According to DFT (r2SCAN), Ni5Pt7 [C2/m, #12] has a mass per unit volume of 16.85 g/cc, a formation energy with respect to competing phases of 45 meV/atom, a cohesive energy of the solid of 5.34 eV atom⁻¹ and a N(E_F) of 0.92 per eV per atom.

At the band alignment in G0W0 (on r2SCAN's bands) level, K2AsP2(011) [Fddd, #70] (against: InP) shows a G0W0 ionization potential of 4.03 eV, a depth of the G0W0 quasiparticle conduction band edge below the vacuum level of 1.96 eV, a conduction-band discontinuity ΔE_C with respect to InP (one-shot GW, lowest-energy surface) of 2.58 eV, a G0W0 hole injection barrier from InP at the lowest-energy surface of -1.95 eV and a limiting band-offset barrier for carriers from InP (G₀W₀) of -1.95 eV.